Computed values

r2SCAN run on NbCoNiAl (F-43m) (remark: metallic, and in good metals electrons carry most of the heat) finished: bulk-to-shear modulus ratio = 2.28, longitudinal wave speed c_L = 6.34 km s⁻¹, transverse speed of sound = 3.34 km s⁻¹, v_m = 3.73 km s⁻¹, Debye temperature T_D = 470 K, lower limit of lattice thermal conductivity = 1.3 W/(m K)